Computed values

r2SCAN meta-GGA predicts that CaSn(SO₄)₂ (P3̄m1) has a hydrostatic bulk modulus of 65.3 GPa.
r2SCAN+U predicts that W18O49 (P2/m) has a hydrostatic bulk modulus of 190 GPa.
r2SCAN+rVV10 predicts that C₆H₇K₂NO₉S (P1̄) has a hydrostatic bulk modulus of 21.2 GPa.
r2SCAN meta-GGA predicts that hafnyl sulfate (HfO(SO₄)) (Pnma) has a hydrostatic bulk modulus of 113 GPa.
r2SCAN+rVV10 predicts that HfTiS₄ (C2/m) has a hydrostatic bulk modulus of 31.2 GPa.
r2SCAN+rVV10 predicts that Ga₂AlSb₃ (I4̄m2) has a hydrostatic bulk modulus of 56.5 GPa.
r2SCAN meta-GGA predicts that YCd₂ (P6/mmm) has a hydrostatic bulk modulus of 60.0 GPa.
r2SCAN meta-GGA predicts that Sr₂Ca₂Cu₃GaO₉ (Ima2) has a hydrostatic bulk modulus of 123 GPa.